When the strontium lead hafnium oxide SrPbHf2O6 [Pmm2] (on the lattice of BaPbHf2O6) is calculated with LAK (remark: doubtful), the hole conductivity effective mass (directional harmonic mean) is 1.763 m0.